{"compound": "CuMgP2O7", "space_group": "P21/c", "method": "r2SCAN+U", "ΔEf [eV/atom]": -2.40}
{"compound": "Mg2ZnAsN", "space_group": "P4/mmm", "method": "r²SCAN", "pressure coefficient of the band gap dE_g/dP [meV/GPa]": 17.5, "computed volume deformation potential of the band gap aV [eV]": -1.78, "computed dE_g^dir/d ln V [eV]": -3.96, "incompressibility K [GPa]": 102}
{"compound": "SrLa3Zn4", "space_group": "P4/mmm", "method": "r²SCAN", "log-log slope of magnetic moment versus volume": 1.01, "incompressibility K [GPa]": 43.7}
{"compound": "C20H18I2N2O6Pd", "space_group": "P-1", "method": "r2SCAN+rVV10", "conduction-band effective mass [m_0]": 3.40}
{"compound": "Sc2AgAu4Al", "space_group": "R-3m", "method": "r²SCAN", "L* (CIELAB colour)": 79, "redness (a*)": 7, "CIELAB b* (+ yellow, − blue)": 17, "chroma C*": 19}
{"compound": "Ba2AgScO4", "space_group": "P4/mmm", "method": "r2SCAN shifted to the HSE06 gap", "refractive index in the long-wavelength limit": 2.07, "ion-clamped dielectric constant": 4.28, "index of refraction at 589 nm": 2.15, "Δn(λ → ∞)": 0.066, "birefringence at a wavelength of 589 nm": 0.083, "Vd": 18}
{"compound": "LaY2Mg3Ir2Pt", "space_group": "Amm2", "method": "r²SCAN", "ρ × λ (worst axis) [×10⁻¹⁶ Ω m²]": 37.4}
{"compound": "C14 VBe2", "space_group": "P63/mmc", "method": "r²SCAN", "V 3d projected DOS at the Fermi level (states/eV per V atom)": 1.23}
{"compound": "LaSc2Co", "space_group": "P4/mmm", "method": "r²SCAN", "mean net atomic charge of La from Bader analysis [e]": -0.22, "mean net atomic charge of Sc from Bader analysis [e]": 1.17, "mean net atomic charge of Co from Bader analysis [e]": -2.11}
{"compound": "AgIrTeO6", "space_group": "P-31c", "method": "r²SCAN", "net magnetic moment μ [μ_B/atom]": 0.00}
{"compound": "CrFe3", "space_group": "Fm-3m", "method": "HSE06", "computed band gap [eV]": 0.00}
{"compound": "InVI4", "space_group": "C2/m", "method": "r2SCAN+U+rVV10", "ρ × λ (worst axis) [×10⁻¹⁶ Ω m²]": 872, "transport spin polarisation [%]": -12}
{"compound": "CaCoIn4", "space_group": "Cmcm", "method": "r²SCAN", "per-atom electron population of the occupied Co(3d) states": 7.9, "band center ε_3d − EF of occupied Co states [eV]": -1.98, "per-atom electron population of the occupied In(5s) states": 1.2, "band center ε_5s − EF of occupied In states [eV]": -5.44, "per-atom electron population of the occupied In(5p) states": 2.2, "band center ε_5p − EF of occupied In states [eV]": -3.02}
{"compound": "Gd2V2O7", "space_group": "C2", "method": "r2SCAN+U", "ΔEf [eV/atom]": -3.09}
{"compound": "CrFe2Pt", "space_group": "P4/mmm", "method": "r²SCAN", "ρ × λ (worst axis) [×10⁻¹⁶ Ω m²]": 18.0, "transport spin polarisation [%]": -44}
{"compound": "ZrIrPdZn", "space_group": "F-43m", "method": "r²SCAN", "mean atomic volume [Å^3/atom]": 16.0}